Computed values

Q: What does r2SCAN+rVV10 give for the (0 0 1) facet of GeO2 (germanium oxide) in Pnma, orthorhombic (d_slab = 12.2 Å) (remark: doubtful: it includes the strain energy of another functional's geometry)?
A: The surface energy γ is 1.73 J m-2.

Task: estimate the r2SCAN result for a Ruddlesden-Popper barium orthostannate(1 0 0) slab (d_slab = 10.4 Å).
Answer: surface energy γ 1.00 J m-2

Task: estimate the LDA result for a PbLiCsSe2(1 0 0) slab in C2/m, monoclinic (d_slab = 7.6 Å) (remark: doubtful: it includes the strain energy of another functional's geometry).
Answer: surface energy γ 0.12 J m-2

Q: What does PET-OMat-S (machine-learned potential) give for the (010) surface of Ti2TaRu3 in Cmmm (6.5 Å film)?
A: The surface energy γ is 2.32 J m-2.

Q: What does PBEsol give for a fluorite protactinium dioxide(1 1 1) slab (d_slab = 12.5 Å)?
A: The surface energy γ is 1.07 J m-2.

Task: estimate the r2SCAN result for a Cu2Ir(0001) slab in P-3m1, trigonal (d_slab = 6.3 Å).
Answer: surface energy γ 1.94 J m-2

Task: estimate the HSEsol result for a NaCl-type americium phosphide(1 1 0) slab (d_slab = 6.0 Å) (remark: doubtful: it includes the strain energy of another functional's geometry).
Answer: surface energy γ 1.15 J m-2

Task: estimate the r2SCAN result for a CuNiYLa(1 1 0) slab in F-43m, cubic (d_slab = 9.8 Å).
Answer: surface energy γ 0.82 J m-2

Q: What does GAM give for the (100) surface of In2Sn5 in Immm (8.4 Å film) (remark: doubtful: it includes the strain energy of another functional's geometry)?
A: The surface energy γ is 0.33 J m-2.

Task: estimate the HSE06 result for an Au2GdSi2(1 0 0) slab in I4/mmm, tetragonal (d_slab = 8.5 Å) (remark: doubtful: it includes the strain energy of another functional's geometry).
Answer: surface energy γ 1.26 J m-2

Task: estimate the TM result for an Ag3Au2Y3(10-10) slab in P-62m, hexagonal (d_slab = 12.8 Å) (remark: doubtful: it includes the strain energy of another functional's geometry).
Answer: surface energy γ 1.59 J m-2

Task: estimate the r2SCAN result for an InTi2N MAX phase(11-20) slab (d_slab = 4.6 Å).
Answer: surface energy γ 1.85 J m-2

Task: estimate the HSE06 result for the (001) surface of V2Pt in Fmmm (5.9 Å film) (remark: doubtful: it includes the strain energy of another functional's geometry).
Answer: surface energy γ 3.51 J m-2

Q: What does PBEsol give for a GaYb(1 1 0) slab in Pm-3m, cubic (d_slab = 12.4 Å) (remark: doubtful: two programs disagree under PBEsol)?
A: The surface energy γ is 0.89 J m-2.

Q: What does PET-OMAD-S (machine-learned potential) give for the (11-20) facet of PbSe (lead(II) selenide) in P6_3/mmc, hexagonal (d_slab = 8.4 Å)?
A: The surface energy γ is 0.36 J m-2.

Q: What does EAM (force field) give for an AlW2(11-20) slab in P-3m1, trigonal (d_slab = 11.1 Å)?
A: The surface energy γ is 1.74 J m-2.

Q: What does MACE-MPA-0 (machine-learned potential) give for a Ni5Pt2(1 0 0) slab in C2/m, monoclinic (d_slab = 11.9 Å)?
A: The surface energy γ is 2.43 J m-2.

Q: What does r2SCAN give for the (100) surface of Zr5FePt2 in Pbam (10.7 Å film)?
A: The surface energy γ is 1.53 J m-2.

Task: estimate the r2SCAN result for a BiCuO3(0 0 1) slab in P2_1/c, monoclinic (d_slab = 8.4 Å).
Answer: surface energy γ 0.37 J m-2

Q: What does LDA give for a BeSrAsH(11-20) slab in P3m1, trigonal (d_slab = 4.0 Å) (remark: doubtful: it includes the strain energy of another functional's geometry)?
A: The surface energy γ is 0.98 J m-2.

Q: What does vdW-DF2 give for an Al3Pd4Hf(11-20) slab in R-3m, rhombohedral (d_slab = 11.0 Å) (remark: doubtful: it includes the strain energy of another functional's geometry)?
A: The surface energy γ is 0.84 J m-2.

Task: estimate the vdW-DF-cx result for a Ni4SrP2(0 0 1) slab in P4_2/mnm, tetragonal (d_slab = 7.0 Å) (remark: doubtful: it includes the strain energy of another functional's geometry).
Answer: surface energy γ 1.94 J m-2

Task: estimate the r2SCAN+rVV10 result for the (001) surface of Pb2SeO4F2 in C2/c (8.3 Å film).
Answer: surface energy γ 0.47 J m-2

Q: What does HSE06 give for a W2GeSi3(0 1 0) slab in P2_1/m, monoclinic (d_slab = 9.1 Å) (remark: doubtful: it includes the strain energy of another functional's geometry)?
A: The surface energy γ is 2.45 J m-2.